Calculated properties

Compound	Symmetry	Case	Theory	Remark	Result	lab value
rhombohedral H3OBr	R3m	two-dimensional crystal, number of layers: 1	r2SCAN+D3(BJ)	-	average electron effective mass 0.52 m0	-
stannite-type Cu2ZnGeSe4	-	rhenium replacing copper (Re_Cu), 1 out of 8	GGA-PBEsol	doubtful: the moment doesn't fit the electron count, so bands are partly filled on this k-mesh	total spin magnetic moment of the cell 0.719 μB; maximum local spin moment 0.296 μB	-
orthorhombic Ba2Au3CuAs4	C222	antimony replacing arsenic (Sb_As) (site 3 of 3), 1 out of 12	HSE	-	substitution energy -0.09 eV	-
HCoO2	R-3m	neutral H vacancy, 64-atom cell	r²SCAN	doubtful: the cell's symmetry or starting geometry may have kept it from a lower structure	maximum local spin moment 0.158 μB	-
hexagonal IrRhZn4Si2 (11-20)	P-6m2	film 8.1 angstroms in thickness	DFT-LDA	doubtful: the cells may differ in a second way, such as a distortion that only some of them made, so their differences needn't come from the stated change	vacuum work function 4.83 eV	-
Zr5Al3N	P63/mcm	P substituting for N, 1 in 4	GAM	-	density of states N(E) averaged over approximately E_F ± 0.4 eV 0.714 states/eV per atom	-
foordite (SnNb2O6)	-	(001) surface plane, film 11.1 angstroms in thickness	HSE03	-	calculated direct band gap 3.042 eV	-
monoclinic Zr2SeS	Pc	-	GFN1-xTB (tight binding)	-	volume per atom 20.9 A^3/atom	-
rhombohedral Al5P2Sb3	R3m	-	r²SCAN	-	average electron effective mass 0.18 m0	-
Hf4CrN3	P63/mmc	-	GGA-PBEsol	-	elastic constant C13 97.78 GPa; elastic constant C33 323.4 GPa; elastic constant C44 105.1 GPa; maximum local spin moment 2.386 μB; ν_H 0.247	-
orthorhombic La2SnSe5 (100)	Pbam	film 4.0 angstroms in thickness	r²SCAN	-	calculated band gap 1.16 eV	bulk La2SnSe5 (phase not stated): optical gap 1.65 eV
monoclinic AgSn4	C2/m	-	SCAN+rVV10	-	density of states N(E) averaged over approximately E_F ± 0.4 eV 0.418 states/eV per atom	-
hexagonal CsYbS2	P6_3/mmc	selenium replacing sulfur (Se_S), 1 out of 16	r2SCAN+SOC	-	density of states N(E) averaged over approximately E_F ± 0.4 eV 2.325 states/eV per atom	-
orthorhombic FePtPd6Ni8	Cmmm	-	PBEsol+DMFT	-	highest long-lived on-site d-electron moment in the paramagnetic (PM) phase 2.888 μB; max. instantaneous d moment 3.005 μB	-
ScNiSn	Pnma	(100) surface, 9.9 Å film	HSE	-	vacuum work function 4.38 eV	-
orthorhombic AuAg3 (110)	Cmcm	film 9.9 angstroms in thickness	r²SCAN	-	calculated band gap 0.00 eV	-
rhombohedral La2Sc3	R-3m	zirconium replacing scandium (Zr_Sc) (next to 3 La and 9 Sc), 1 out of 21	PET-OMAD-S (machine-learned potential)	-	substitution energy -0.23 eV	-
tetragonal MgRh4Al3	P4/mmm	neutral vacant magnesium site (Va_Mg), periodic cell with 32 atoms	r²SCAN	-	density of states N(E) averaged over approximately E_F ± 0.4 eV 0.255 states/eV per atom	-
Sc3InS	Pm-3m	-	r²SCAN	-	a-axis lattice constant 4.805 Å	-
WTi2VO8	Cmmm	-	r2SCAN+D3(BJ)	not the ground state	density of states N(E) averaged over approximately E_F ± 0.4 eV 0.330 states/eV per atom; degree of spin polarisation around E_F 57.99 %; maximum local spin moment 1.804 μB	-
monoclinic InGaAlTe3	Cm	-	HSE06+D3	-	calculated band gap 1.84 eV	-
C14 Laves phase ScTc2 (10-10)	-	film 4.5 angstroms in thickness	r2SCAN+SOC	doubtful: it includes the strain energy of another functional's geometry	specific surface energy 2.40 J m-2	-
triclinic Cd4As5P3	P1	-	SevenNet-l3i5 (machine-learned potential)	-	v_t (polycrystal) 1.687 km s⁻¹; Debye temperature (elastic) 188.1 K	-
orthorhombic CoSeBr	Pmmn	-	rVV10	without LO-TO splitting	highest-frequency Γ mode without LO–TO splitting 275 cm^-1	-
monoclinic AuAgSn2	P2_1/m	-	vdW-DF3-opt2	-	calculated band gap 0.00 eV	-
IrCoNi2Al4	Pmm2	-	GGA-PBEsol	-	a-axis lattice constant 2.876 Å; cell parameter along the b axis 4.112 Å; c-axis lattice parameter 8.210 Å; density 8.150 g/cm³; average distance from each atom to its closest neighbor 2.474 Å; average distance from Ir to its 8 nearest neighbors 2.537 Å	-
hexagonal BaY3Ru (10-10)	P6_3/mmc	film 13.4 angstroms in thickness	GGA-PBEsol	-	density of states N(E) averaged over approximately E_F ± 0.2 eV 1.149 states/eV per atom	-
Mg2PdO4	Cmmm	-	MACE-MPA-0 (machine-learned potential)	-	G_VRH 54.84 GPa; isotropic Young's modulus in the Voigt–Reuss–Hill (VRH) scheme 139.7 GPa; ν_H 0.274	-
sulphotsumoite (Bi3Te2S)	-	niobium replacing bismuth (Nb_Bi) (next to 3 S), 1 out of 18	GGA-PBEsol	doubtful: it includes the strain energy of another functional's geometry	substitution energy -0.19 eV	-
monoclinic SrMg7Al5	Cm	neutral vacant magnesium site (Va_Mg) (next to 5 Al, 5 Mg and 2 Sr), supercell size: 26 atoms, reference: pure elements	rSCAN	doubtful: it includes the strain energy of another functional's geometry	E_form 0.85 eV	-
trigonal Ba3MnSn2O9	P-3m1	-	DD-r2SCANH	-	calculated largest energy gap near the Fermi level 2.315 eV; calculated highest occupied to lowest unoccupied eigenvalue gap 2.315 eV; maximum local spin moment 2.763 μB	-
monoclinic AgAs2	P2_1/c	-	HSE	-	calculated largest energy gap near the Fermi level 0.950 eV; calculated highest occupied to lowest unoccupied eigenvalue gap 0.950 eV	-